Calculated properties

GGA-PBEsol predicts that trigonal F6LiRbTi in P312 (remark: without LO-TO splitting) has a highest-frequency Γ mode without LO–TO splitting of 605 cm⁻¹.

MACE-MPA-0 (machine-learned potential) gives tetragonal CdPd2Pt5 in I4/mmm (remark: without LO-TO splitting) a highest-frequency Γ mode without LO–TO splitting of 185 cm⁻¹.

rigid-ion Morse (force field) predicts that rhombohedral AlFeO3 in R-3c (remark: without LO-TO splitting) has a highest-frequency Γ mode without LO–TO splitting of 834 cm⁻¹.

SOGGA predicts that tetragonal Ca2Lu2O5 in P4/mmm (remark: without LO-TO splitting) has a highest-frequency Γ mode without LO–TO splitting of 747 cm⁻¹.

optB88-vdW predicts that CdZnTe2 in R3m (-3% biaxial strain in the (0001) plane) (remark: without LO-TO splitting) has a highest-frequency Γ mode without LO–TO splitting of 181 cm⁻¹.

SevenNet-l3i5 (machine-learned potential) gives rhombohedral AgAl2Cu3Ni2 in R3m (remark: without LO-TO splitting) a highest-frequency Γ mode without LO–TO splitting of 313 cm⁻¹.

GGA-PBEsol predicts that hexagonal AuGaO2 in P63/mmc (at the lattice parameters of AgGaO2) (remark: without LO-TO splitting) has a highest-frequency Γ mode without LO–TO splitting of 691 cm⁻¹.

SevenNet-l3i5+D3(BJ) (machine-learned potential) predicts that MgTe2O5 in C2/c (remark: without LO-TO splitting) has a highest-frequency Γ mode without LO–TO splitting of 751 cm⁻¹.

r²SCAN predicts that a nanosheet of SeSn (both in-plane lattice constants changed by +1.5%) (remark: doubtful: it relaxed to a cell whose proportions differ from the given one's by over 8%; without LO-TO splitting) has a highest-frequency Γ mode without LO–TO splitting of 209 cm⁻¹.

r²SCAN predicts that hexagonal FGaSe in P63mc (remark: without LO-TO splitting) has a highest-frequency Γ mode without LO–TO splitting of 311 cm⁻¹.

GGA-PBEsol gives NbMn2Fe in P4/mmm (remark: without LO-TO splitting) a highest-frequency Γ mode without LO–TO splitting of 266 cm⁻¹.

GGA-PBEsol predicts that RbGeBi in P63mc (remark: without LO-TO splitting) has a highest-frequency Γ mode without LO–TO splitting of 189 cm⁻¹.